DFT results

the Σ13(320)[001] symmetric tilt GB in fcc Rh was studied in DFT (r2SCAN), where its closest Rh-Rh approach equals 2.38 Å.
Within r2SCAN ΔSCF on r2SCAN+rVV10 geometries, a Hf atom (in C16H41HfN4; bonded to 4 N, and to O of the surface) of reacted Hf(NEt2)4 (turned into C16H41HfN4 (with H from the slab, on O)) on non-crystalline SiO2 carrying 4.1 OH per nm² of surface (adsorption density 0.34 nm⁻²) (remark: its lab check passed, but had no case like this; one small patch, and a learned potential made the glass; the surface is metastable, as it has a lower form; its calibration, in a metal, may not carry over; other products may be lower; less sure for a transition metal in a compound) is found to have a Hf 4f7/2 BE (vs. E_vac of the adsorbate-free surface, one-point calibration to experiment) of 20.63 eV.
Within LAK on r2SCAN geometries, an O atom (bonded to 1 In, 1 Ga and 1 Zn at 1.83 to 2.19 Å) in a-In–Ga–Zn–O with cation ratio In:Ga:Zn = 1:3:2 (quenched sample no. 4, free of defects) (remark: such values missed their lab check; a learned potential made the glass) is found to have a ¹⁷O QCC (C_Q) of 4.16 MHz.
Within r2SCAN+rVV10, the reaction O-H* + Hf(MeCp)2Me(OMe) → O-Hf(MeCp)2(OMe)* + CH4 (first ligand exchange) on hydroxylated α-Al2O3(0001) with 15.3 bridging OH/nm² (1.37 nm² surface cell) is found to have a zero-point correction to E_a from the adsorbed state of -0.13 eV, a zero-point vibrational energy (ZPVE) correction to the TS energy, relative to the separated reactants of -0.12 eV, a zero-point vibrational contribution to ΔE_ads in the pre-reaction state of 0.02 eV and a zero-point vibrational energy (ZPVE) correction to the reaction energy between separated reactants and separated products of -0.09 eV.
the reaction CH3CH2CH2* → CH3CHCH2* + H* on Al-terminated RuAl(100) was studied in optB88-vdW//rev-vdW-DF2 (remark: not checked against measurements), where its surface reaction energy ΔE, each adsorbate in its own cell equals 0.37 eV.
A surface Ti atom (bonded to 5 N, and to Cl of the adsorbate; 0.1 Å below the adsorbate-free surface's top heavy atom; one of 5 alike) beside intact adsorbed Si2Cl6 on bare TiN(100) (coverage 0.86 per nm²) was studied in PBEsol ΔSCF on r2SCAN+rVV10 geometries (remark: its lab check passed, but had no case like this; partly dissociated, with a bond stretched by over 18%), where its Ti 2p3/2 CLS relative to the substrate component equals 0.18 eV.
Within r2SCAN with HSE06 band edges, a Pb_Al center in zinc-blende aluminum arsenide (optimal growth conditions for doping, Pb at -0.18 eV and Al at -1.24 eV on a chemical-potential scale where the pure elements are 0) (remark: not checked against measurements) is found to have a charge-state +1 formation energy (E_F at the VB maximum) of -0.20 eV, a charge-state -1 formation energy (E_F at the VB maximum) of 3.34 eV and a formation energy with the Fermi level at midgap of 0.85 eV.
splitting of chemisorbed Al(CH3)F into adsorbed Al(CH3) and a fluorine adatom on Al-terminated Al3Ta(110) was studied in rev-vdW-DF2, where its d(Al–F) at the transition state for the bond being cleaved equals 2.53 Å, its rigid-slab imaginary frequency at the first-order saddle point, given as a positive number equals 104 1/cm, its Bader charge on the adsorbate in the transition state (net) equals -0.57 e and its change in forward activation energy on including zero-point energy equals -0.02 eV.
decomposition of adsorbed CH3C to adsorbed CH3 and adsorbed atomic carbon on the W(110) surface was studied in r2SCAN+rVV10//rev-vdW-DF2 (remark: the same calculation in rev-vdW-DF2 missed its lab check), where its forward barrier E_a,fwd, referenced to the adsorbed reactant equals 1.80 eV.
Within DFT (r2SCAN), an In atom (bonded to 6 O; 3.65 Å from the defect) at an O vacancy holding two H (charge 0; as two H on metals; the missing O was bonded to 1 In and 2 Zn; nearest metals Zn at 2.2 Å, In at 2.2 Å, Zn at 2.4 Å, In at 2.9 Å and Zn at 3.2 Å) in a-In–Ga–Zn–O with cation ratio In:Ga:Zn = 2:1:3 (remark: not checked against measurements; a learned potential made the glass; with the core hole its sign may differ) is found to have an initial-state In 1s core-level binding energy shift relative to the In average in the defect-free film of 0.47 eV and an initial-state In 1s core-level binding energy shift relative to the same atom in the defect-free structure of 0.04 eV.
a parallel bilayer of CdI2-type ZnCl2 on H-MoTe2 in AbA BcA stacking (stacking notation starts at the bottom, capitals mark anions, common in-plane lattice imposed on the layers) was studied in DFT (LDA) (remark: not checked against measurements), where its interlayer distance between facing atomic planes equals 3.258 Å, its electrostatic potential offset between vacuum plateaus (top minus bottom) equals 126.4 mV, its wavenumber of the rigid-layer shear mode equals 16.9 1/cm and its interlayer breathing mode frequency in the rigid-layer approximation equals 30.3 1/cm.
Within r2SCAN+rVV10//rev-vdW-DF2, the dissociation of adsorbed CH2CCHCCH2 into adsorbed CH2CCHCCH and H on Mo(111) (remark: the same calculation in rev-vdW-DF2 missed its lab check) is found to have a forward barrier E_a,fwd, referenced to the adsorbed reactant of 0.34 eV.
Within transition-state theory on optB88-vdW//r2SCAN+rVV10, the reaction RuCpEt(CO)2 → Ru(C5H5)(CO)2* + Et* (RuCpEt(CO)2 = dicarbonyl(cyclopentadienyl)(ethyl)ruthenium) on clean C54-TiSi2(001) surface (1.57 nm² slab cell, gas phase at 10 Pa) (remark: r2SCAN+rVV10 missed its lab check on sticking probabilities; a higher saddle may lie on the way; includes a rearrangement of the surface; other bonds change too; the adsorbed molecule has a nearly broken bond; the slab has a lower form; with estimated vibrations) is found to have a log10 of the net rate per site in s⁻¹ at 150 °C, ignoring competing reactions of 0.0, a log10 of the net rate per site in s⁻¹ at 250 °C, ignoring competing reactions of 2.4, a log10 of the net rate per site in s⁻¹ at 350 °C, ignoring competing reactions of 3.8 and a log10 of the net rate per site in s⁻¹ at 450 °C, ignoring competing reactions of 3.4.
a (100)-oriented anatase TiO2/SiO2 superlattice (1 and 1 cation planes in turn, stress-free, space group P21/m, the ideal anatase cell's axes, single domain at 0 K and fixed strain) was studied in r2SCAN+rVV10 with PBEsol's Born charges and ε∞ (remark: this method missed its lab check), where its avg. static dielectric constant κ equals 14.2, its static dielectric constant along the stacking direction equals 15.3, its static dielectric tensor component ε_aa equals 15.4, its total (electronic + ionic) dielectric constant along b equals 16.6 and its static dielectric constant along c equals 10.7.
Within DD-PBE0 on HSE06 geometries, a V_Al-V_N pair in wurtzite aluminum nitride (charge +1, spin 1/2, about C1 symmetry, nucleus: N with 4 Al at 1.88 to 1.90 Å, 2.91 Å from the atom with the most spin, the higher in isotropic coupling's size of 2 such) is found to have a ¹⁴N isotropic hyperfine coupling constant of 3.62 MHz, a nitrogen-14 anisotropic hyperfine parameter (A∥ − a)/2 of 1.89 MHz, a ¹⁴N nuclear quadrupole coupling constant of 0.08 MHz and a net spin within the atom's Voronoi cell of 0.032 electrons.
Within PBEsol + non-self-consistent spin-orbit coupling on rescaled r2SCAN geometries, a freestanding NW (wire axis ∥ [2-1-10], D = 1.21 nm) of Ru (ruthenium metal) (P63/mmc) (23-atom repeat unit) (remark: functionals differ widely on its moments; its moments gain little, and may vanish with more k-points) is found to have a DOS at E_F of 1.22 states/(eV atom).